Computed values

C2GeSi [P-6m2], pressure: 4.5 GPa | PET-OMAD-S+D3(BJ) (machine-learned potential) | atomic volume 12.6 Å³/atom